First-principles data

r2SCAN meta-GGA predicts that the BaPd<sub>4</sub>Ge<sub>4</sub>(001) surface [I4/m, No. 87] (9.5 Å thick) has a mean distance to the nearest neighbour of 2.572 Å, a distance between the film's outermost nuclei of 7.385 Å and a shortest distance between two atoms of 2.422 Å.

r2SCAN meta-GGA predicts that the InAlTe<sub>3</sub>(010) surface [P2<sub>1</sub>/c, No. 14] (8.1 Å thick) has a mean distance to the nearest neighbour of 2.618 Å, a distance between the film's outermost nuclei of 7.408 Å and a shortest distance between two atoms of 2.511 Å.